DFT results

D022 TaAl3 [I4/mmm], +2% biaxial strain in the (001) plane by DFT-r2SCAN → lattice constant a 3.912 Å, lattice constant c 8.436 Å, density 6.736 g/cm³, mean distance to the nearest neighbour 2.767 Å, shortest distance from Al to its first shell of neighbours 2.767 Å, longest distance from Al to its first shell of neighbours 2.877 Å; vs expt.: unstrained TaAl3 (I4/mmm): density = 7.02 g/cm³ (given as specific gravity); unstrained TaAl3 (D0_22 type, I4/mmm): a = 5.433 Å (larger face-centred cell)
MnRhPtAl [F4̄3m, no. 216] by PBEsol+SOC → net magnetic moment 1.13 μB/atom
Zr4In2BN [P-3m1] by DFT-PBEsol → formation energy -0.84 eV/atom
SiSSe [Ima2, no. 46], at 2 GPa by GW (G0W0@HSE06) → calculated band gap 3.89 eV
Sc₂HfZn₆ [P6/mmm, no. 191] by PBEsol+SOC → density of states within about 0.2 eV of the Fermi level 0.743 states/eV per atom
ordered SrS₀.₅Se₀.₅ [P4/mmm, no. 123], (110) plane strained biaxially by -2.25% by PBEsol on HSE06 bands + SOC → electron mobility at 300 K (mean over directions) 54.73 cm²/(V s), electron mobility at 300 K (in the strained plane, on average) 54.03 cm²/(V s), electron mobility at 300 K (normal to the strained plane) 56.15 cm²/(V s)
TaNbAsSb [Pmm2, no. 25] by PET-OMAD-S (machine-learned potential) (remark: without LO-TO splitting) → highest zone-center phonon frequency 264 cm-1
ReNbB₂ [Amm2, no. 38] by PET-OMat-S (machine-learned potential) (remark: without LO-TO splitting) → highest zone-center phonon frequency 701 cm-1
CNH₆F [R3m, no. 160], (0001) plane strained biaxially by +1.5% by rVV10 → energy relative to the unstrained cell 0.481 meV/atom, mean in-plane stress, positive in tension 0.629 GPa
Fr₃HCl₂ [P3̄m1, no. 164] by DFT-PBEsol → static dielectric constant 7.7
ordered Sn₀.₁₂₅Ge₀.₂₅Si₀.₆₂₅ [R3m, no. 160] by HISS → calculated smallest direct gap 1.233 eV
Na₂CdZn₃AlGaSe₈ [P1, no. 1], keeping the Na₂CdZn₃AlGaS₈ lattice by DFT-PBEsol → static dielectric constant 10.0